{"formula": "Hg2AsF6", "sg": "C2/m", "case": "r2SCAN structure, axes a < c < b", "xc": "LAK + Boltzmann transport with a constant mean free path", "remark": "the same calculation in r2SCAN missed its lab check; without dispersion, so weakly bound layers or chains may lie too far apart; so anisotropic that a polycrystal's value can lie far from the mean; numerically unsure, as it hardly conducts in one direction", "apparent charge-carrier density from the modulus of the mean Hall constant at 295 K [×10²² cm⁻³]": 0.229}
{"formula": "Ti3SiC2 MAX phase", "case": "r2SCAN structure", "xc": "PBEsol + Boltzmann transport with a constant mean free path", "remark": "the same calculation in r2SCAN missed its lab check", "apparent charge-carrier density from the modulus of the mean Hall constant at 295 K [×10²² cm⁻³]": 4.34, "carrier Hall mobility normalised to a mean free path of 1 nm at 295 K [cm2/V·s]": 0.930}
{"formula": "Ca2Hg", "sg": "Pnma", "case": "r2SCAN structure, axes b < a < c", "xc": "HSE06 + Boltzmann transport with a constant mean free path", "remark": "the same calculation in r2SCAN missed its lab check; so anisotropic that a polycrystal's value can lie far from the mean", "apparent charge-carrier density from the modulus of the mean Hall constant at 295 K [×10²² cm⁻³]": 0.884, "carrier Hall mobility normalised to a mean free path of 1 nm at 295 K [cm2/V·s]": 3.30}
{"formula": "Sr2Pb3", "sg": "P4/mbm", "case": "r2SCAN structure", "xc": "HSE06 + Boltzmann transport with a constant mean free path", "remark": "the same calculation in r2SCAN missed its lab check", "apparent charge-carrier density from the modulus of the mean Hall constant at 295 K [×10²² cm⁻³]": 1.48, "carrier Hall mobility normalised to a mean free path of 1 nm at 295 K [cm2/V·s]": 1.96}
{"formula": "L21 ScPd2Ga", "case": "r2SCAN structure", "xc": "r²SCAN with spin–orbit coupling + Boltzmann transport with a constant mean free path", "remark": "the same calculation in r2SCAN missed its lab check; the lattice has imaginary phonons at 295 K in one or more functionals", "apparent charge-carrier density from the modulus of the mean Hall constant at 295 K [×10²² cm⁻³]": 6.23, "carrier Hall mobility normalised to a mean free path of 1 nm at 295 K [cm2/V·s]": 1.04}
{"formula": "SrPtIn", "sg": "Pnma", "case": "r2SCAN structure, axes b < a < c", "xc": "PBEsol + Boltzmann transport with a constant mean free path", "remark": "the same calculation in r2SCAN missed its lab check; so anisotropic that a polycrystal's value can lie far from the mean", "apparent charge-carrier density from the modulus of the mean Hall constant at 295 K [×10²² cm⁻³]": 11.2, "carrier Hall mobility normalised to a mean free path of 1 nm at 295 K [cm2/V·s]": 0.302}
{"formula": "Sc2Ir", "sg": "Fd-3m", "case": "r2SCAN structure", "xc": "r²SCAN with spin–orbit coupling + Boltzmann transport with a constant mean free path", "remark": "the same calculation in r2SCAN missed its lab check", "apparent charge-carrier density from the modulus of the mean Hall constant at 295 K [×10²² cm⁻³]": 1.29, "carrier Hall mobility normalised to a mean free path of 1 nm at 295 K [cm2/V·s]": 1.28}
{"formula": "full-Heusler YPd2Sn", "case": "r2SCAN structure", "xc": "r²SCAN + Boltzmann transport with a constant mean free path", "remark": "this method missed its lab check; the lattice has imaginary phonons at 295 K in one or more functionals", "apparent charge-carrier density from the modulus of the mean Hall constant at 295 K [×10²² cm⁻³]": 1.75, "carrier Hall mobility normalised to a mean free path of 1 nm at 295 K [cm2/V·s]": 2.50}